Computed values

| Compound | Space group | System | Theory | Remark | Result |
|---|---|---|---|---|---|
| Al | Fm3̄m | silver on an aluminum site at a coherent twin boundary (CTB) on (111) | r2SCAN (VASP) | this method missed its lab check | Δγ per 1% of sites (dilute random solution estimate) 1.2 mJ/m² |
| amorphous Si3N4 with 4.3 NH2 and 4.3 NH per nm² | - | reaction BuSH → SBu* + H* (by S-H scission, opening one of the surface's Si-N bonds; BuSH = butanethiol), 1.16 nm² cell | r2SCAN+rVV10 | its edge-sharing tetrahedra may be unusually reactive; one patch of a glass that a learned potential made; the slab has a lower form | r(H–N) for the bond formed, product structure 1.01 Å; r(S–Si) for the bond formed, product structure 2.20 Å |
| m-HfO₂(1̄11), clean before modification, with 3.1 O nm⁻² converted to 2 F each | - | reaction O(surface) + F2(g) → 2 F(surface) + 1/2 O2(g), 1.31 nm² supercell | RPBE//r2SCAN+rVV10 | not checked against measurements | coverage-averaged reaction energy, 0 → this coverage -4.72 eV |
| oxidation of the Ge–H bond in the Ge cluster model Ge(GeH₃)₂F-H by H₂O₂ in aqueous solution | - | 3 additional H2O treated explicitly, etchant at 1 mol dm⁻³, oxidation in one elementary step as an alternative to the lowest route found | ωB97M-V/C-PCM//B3LYP-D4 | this method missed its lab check; probably too high, as this functional overestimates saddles with a long O-O bond; ωB97M-V's barriers for Ge and SiGe are far above those from measured etch rates | free energy of activation ΔG_act (25 °C, max. rise from reactants or any prior minimum) 174.8 kJ/mol |
| wet-etch step in which aqueous F⁻ breaks the Ti-N bond of Ti(OH)₃-NHTi(OH)₃ (a surface cluster model of surface-oxidized titanium nitride) | - | 3 additional explicit waters, etchant concentration 1 mol/L, via initial coordination of the entering group to the metal | LC-ωPBE-D3(BJ)/SMD//B3LYP-D4 | this method missed its lab check; the change with temperature is unreliable; the metal has fewer neighbors than in many solids, so may react far more easily than its film; the metal may hold too few waters; ωB97M-V's barriers on metals are below measured ones; forms with a further bridge, which can be much lower, were left out | log₁₀(k_TST/s⁻¹) per bond (80 °C, [etchant] = 1 M) 9.1 |
| sphalerite-structure Ga₀.₇₅Sc₀.₂₅N:Lu (2.08 at.% of cations) | - | fully relaxed Ga₃₅Sc₁₂LuN₄₈ supercell, one special quasi-random structure | r2SCAN+rVV10 | - | effective coordination number (ECN) of Ga 4.0; d_mean(Ga), bond length 1.960 Å; effective coordination number (ECN) of Sc 4.0; d_mean(Sc), bond length 2.069 Å; effective coordination number (ECN) of Lu 4.0; d_mean(Lu), bond length 2.138 Å |
| N on O's site in amorphous In-Ga-Zn oxide (In:Ga:Zn = 1:3:2) | - | at an O site originally bonded to Ga at 1.82 Å, Zn at 1.99 Å, Zn at 2.00 Å, Zn at 2.02 Å, Fermi level at the conduction band minimum, against ½N2 and ½O2 | HISS | a learned potential made the glass; not checked against measurements, and a related check on crystals missed; one site in one model | E^f (q = +1) 6.84 eV; E^f (q = -1) 3.60 eV |
| isolated He⁰–Ca⁰ atom pair | - | head-on approach along the lowest potential curve found, at the stated c.m. energy | scalar-relativistic ωB97M-V | not checked against measurements | r_min(E = 1000 eV) 0.2022 Å; r_min(E = 3000 eV) 0.1027 Å |
| L12 LaSn3 | Pm-3m | - | DFT (r2SCAN) | not checked against measurements; the lattice has imaginary phonons at 295 K in one or more functionals | ρ₀λ product (constant mean free path approximation) 9.55 ×10⁻¹⁶ Ω m² |
| Si(111), with one F on each top Si atom | - | etch step (*Si)2SiF2 + H2O(g) → (*Si)SiF2(OH) + *SiH (H2O breaking the Si-Si back bond; once the site has reacted with 1 F2), 1.15 nm² cell | HSE06-D3(BJ)//r2SCAN+rVV10 with a ωB97M-V cluster correction | not checked against measurements; an adsorbed atom starts beneath the surface; other bonds change too | relative energy of the product (separated reactants = 0) -0.93 eV |
| gas-phase reaction AlCl3 + HF → AlFCl2 + HCl | - | - | transition-state theory on CCSD(T)//PBE0-D3(BJ) | not checked against measurements; the saddle lies below the separated products; the reactants first form a complex; the barrier from the reactants' complex may be much higher | decadic logarithm of the rate per molecule (s⁻¹) at T = 200 °C with 100 Pa of the co-reactant 6.9; decadic logarithm of the rate per molecule (s⁻¹) at T = 300 °C with 100 Pa of the co-reactant 6.2; decadic logarithm of the rate per molecule (s⁻¹) at T = 400 °C with 100 Pa of the co-reactant 5.8 |
| previously bare (111) facet of bixbyite-phase In₂O₃ on which O atoms at an areal density of 5.1 nm⁻² have each been replaced with 2 F | - | removal of one surface atom as InF3(g), 1.78 nm² supercell | r2SCAN+rVV10 | not checked against measurements; a rebuilt layer, which a real surface needn't reach; an upper bound | lowest removal energy found among the sites, with any ligands supplied by the surface 5.76 eV |
| the gas-phase dissociation HfCp2(NH2)2⁻ → HfCp(NH2)2 + Cp⁻ | - | - | ωB97M-V//ωB97X-D3(BJ) | not checked against measurements; more diffuse functions might bind the anion more; the ion is at best metastable | dissociation energy (T = 0 K) 1.56 eV |
| amorphous 10:1:1 indium-gallium-zinc oxide | - | O atom (bonded to 3 In; 3.03 Å from the defect) at an O vacancy holding one H (charge -1; as H on metal; the missing O was bonded to 3 In and 1 Zn; nearest metals In at 1.7 Å, In at 2.0 Å, In at 2.3 Å, In at 3.5 Å and In at 3.9 Å) | DFT (r2SCAN) | not checked against measurements; a learned potential made the glass; it may ionize in a larger cell; metals trap two of the electrons, and in HSE06 such forms are almost never as stable as charge +1; without the cell's charged background, about 0.2 eV higher per unit of positive charge; with the core hole its sign may differ | O 1s binding energy shift in the initial-state approximation, relative to the O mean in the pristine film -0.48 eV; initial-state O 1s core-level binding energy shift relative to the same atom in the defect-free structure -0.04 eV |
| monoclinic ZrO₂(1̄11) hydroxylated to 4.5 bridged OH groups/nm² | - | C atom (bonded to O and 2 C, and to O of the surface) of intact adsorbed acetylacetone (enol), surface coverage 0.75 nm⁻² | r2SCAN on r2SCAN+rVV10 geometries | at best metastable, as a reacted form is lower; a bond of the surface opens | Bader charge on C in the ground state 1.03 e; Bader charge of C with the core hole (hole charge included) -0.10 e; adsorbate Bader electron gain in the core-hole state (overstates charge transfer) 0.55 |
| Re | P6₃/mmc | slip by 1/3[1̄21̄0] on the (101̄0) plane, ε_⊥ = −3% (tension positive), energies as enthalpies at the resulting constant normal stress | PBEsol on r2SCAN geometries | not checked against measurements | unstable SFE with out-of-plane relaxation only 1458 mJ/m² |
| clean (110) facet of W | - | tetrakis(dimethylamido)hafnium adsorbed on a full inhibitor layer of HCOOH (bound by HCOOH → CHO2* + ½ H2; 7.4 per nm²), surface cell area 1.48 nm² | r2SCAN+rVV10 | not checked against measurements | molecular adsorption energy (negative if bound) -1.22 eV |
| thermal ALD of Ru on Ru(0001) from Ru(C6H6)(chd), then O3, then H2 | - | doses: 10 Pa for 2 s then 100 Pa for 10 s then 100 Pa for 10 s, with 5 s purges, chd: 1,3-cyclohexadiene | a mean-field microkinetic model on RPBE//rev-vdW-DF2 (worse than guessing on published processes) | this model missed its lab check; depends on steps whose barriers are unknown; the model has no sink for the precursor's carbon, so any that stays limits growth; no growth of Ru; that may be false, as this functional puts deposition too far uphill | net GPC (Ru, 200 °C) 0.00 atoms/nm²; net GPC (Ru, 300 °C) 0.00 atoms/nm² |
| substitutional nitrogen impurity (N_O) in amorphous In-Ga-Zn-O of composition In:Ga:Zn = 2:1:1 | - | fourfold O site in the pristine host, with Zn at 1.98 Å and In at 2.07, 2.15 and 2.28 Å | DFT (r2SCAN) | a learned potential made the glass; not checked against measurements, and a related check on crystals missed; a single hole may be bound too weakly; one site in one model | trap depth E_c − E_t (+/0) 0.16 eV; trap depth E_c − E_t (0/-) 0.65 eV; trap level E_t − E_v (+/0) 1.02 eV; trap level E_t − E_v (0/-) 0.53 eV |
| CoSi2 | Fm-3m | free-standing 3.01 nm thick (110) film, 16 atomic layers, 300 K, current along [001] | DFT (r2SCAN) | not checked against measurements | ballistic conductance per unit width G/W 21.5 G₀/nm; area-normalized ballistic conductance 0.555 ×10¹⁵ S/m²; bulk-normalized ballistic conductance per area 0.701; conductivity relative to bulk at the same constant relaxation time 0.478 |
| wurtzite AlN with 8.33% Zn and 8.33% Zr on the cation sublattice | - | fully relaxed Al₄₀Zn₄Zr₄N₄₈ supercell, one special quasi-random structure | DFT (LDA) | the same calculation in r2SCAN+rVV10 missed its lab check | electromechanical coupling factor kt² 10.1 % |
| AlAs | - | Al-site Ti (Ti_Al), defects of charge +1 at 1×10²⁰ cm⁻³, 300 K, single-mode relaxation time approximation, no scattering by free electrons or holes | HSE06 (partly with r2SCAN force constants) + T-matrix and Boltzmann transport | the same calculation in r2SCAN missed its lab check on dopants that give free carriers; the defect's scattering is probably a little low | 50% accumulation frequency of the lattice thermal conductivity 1.8 THz; phonon mean free path (MFP) at which cumulative κ reaches 50% of the total 250 nm |
| bare Cu(100) | - | ordered monolayer of the phosphonic acid C12H11O3P (R-PO(OH)2 → RPO3H* + ½ H2, R = biphenyl-4-yl) | rev-vdW-DF2 | not checked against measurements; a small difference, which magnifies errors; at one density or more, a proton has passed between the heads, so the equation gives their average form | grafting energy per additional molecule between grafting densities of 4.51 and 5.26 nm⁻² (negative = favourable) 0.0 eV |
| amorphous In-Ga-Zn oxide (In:Ga:Zn = 5:1:3) | - | O atom (bonded to 3 In and 1 Zn; 3.23 Å from the defect) at interstitial H (charge -1; as H on metal; nearest metals Zn at 1.7 Å, In at 1.9 Å, In at 2.9 Å, Zn at 3.1 Å and In at 3.5 Å) | DFT (r2SCAN) | not checked against measurements; a learned potential made the glass; usually not the lowest form at this charge; includes a lasting rearrangement of the glass; without the cell's charged background, about 0.2 eV higher per unit of positive charge; with the core hole its sign may differ | O 1s binding energy shift in the initial-state approximation, relative to the O mean in the pristine film 0.62 eV; initial-state O 1s core-level binding energy shift relative to the same atom in the defect-free structure 0.28 eV |